First-principles data

| crystal | space group | method | remark | formation energy from the elements [eV/atom] |
|---|---|---|---|---|
| Hf3Co2Cu | P4/mmm | HSE06 | - | -0.05 |
| ordered Mg<sub>0.2</sub>Zn<sub>0.8</sub>Te | I-4 | optB88-vdW | doubtful: it includes the strain energy of another functional's geometry | -0.54 |
| Ca<sub>2</sub>CdBi<sub>2</sub> intermetallic | Cmc2<sub>1</sub> | PBEsol | - | -0.69 |
| Mo<sub>3</sub>Ag intermetallic | Cmmm | vdW-DF3-opt1 | - | 0.23 |
| Au<sub>3</sub>Al<sub>2</sub>GaSe<sub>6</sub> (gold aluminum gallium selenide) | C2/m | PBEsol | - | -0.40 |
| Mg3CuAg2 | P4/mmm | PET-MAD-S 1.6 (machine-learned potential) | - | -0.16 |
| MgTiRhTl intermetallic | F-43m | TM | - | -0.20 |
| LuScAu<sub>2</sub>O<sub>6</sub> (lutetium scandium gold oxide) | P2/m | vdW-DF-C09 | doubtful: it includes the strain energy of another functional's geometry | -1.92 |
| ordered PtGe<sub>0.5</sub>Si<sub>0.5</sub> | Fm-3m | SCAN+rVV10 | - | -0.17 |
| Cd3MgSSe3 | Pm | PBEsol | - | -0.76 |
| CuNbO3 | C2/m | r2SCAN | - | -2.15 |
| Mg2Y2HgAu3 | I4mm | PBEsol | - | -0.66 |
| Sr4AuGa | P4/mmm | SG4 | - | -0.34 |
| ordered KCaI<sub>0.5</sub>Br<sub>2.5</sub> | P1 | PET-OMat-S (machine-learned potential) | - | -2.01 |
| Nb<sub>2</sub>TaMo<sub>4</sub> intermetallic | R3m | SevenNet-l3i5 (machine-learned potential) | - | -0.13 |
| ZrWNb<sub>2</sub> intermetallic | Fm-3m | MACE-MPA-0 (machine-learned potential) | - | 0.09 |
| AuCu<sub>5</sub> intermetallic | P-62m | r2SCAN | - | 0.00 |
| KRhSe<sub>2</sub> (potassium rhodium selenide) | R-3m | r2SCAN | - | -0.87 |
| ZrRhPdAg | Pmmm | RPA@r2SCAN | - | -0.59 |
| Ba<sub>4</sub>AsSe<sub>2</sub>Br | P2/m | PET-MAD-S 1.6+D3(BJ) (machine-learned potential) | - | -2.20 |
| GeTaSi<sub>2</sub>C<sub>3</sub>Sn | Cm | r2SCAN | - | 0.34 |
| Ca<sub>3</sub>Pd<sub>6</sub>SnPb<sub>2</sub> intermetallic | Immm | PBEsol | - | -0.61 |
| NbSi3C4 | Cm | PBEsol | - | 0.04 |
| KVTe<sub>3</sub> (potassium vanadium telluride) | C222<sub>1</sub> | HSE06 | - | -0.58 |